Calculated properties

compound	space group	functional	atomic volume [Å^3/atom]
trigonal LaScNi₂Ga₂ intermetallic	P3̄m1	PET-OMat-S (machine-learned potential)	18.5
rhombohedral rhodium indium gallium sulfide Rh₃InGaS₂	R3̄m	PBEsol	16.5
rhombohedral Sc₆TeO₁₂	R3̄	MACE-MPA-0+D3(BJ) (machine-learned potential)	11.5
monoclinic strontium yttrium gold selenide SrYAuSe₃	P2₁/m	PET-OMat-S (machine-learned potential)	26.4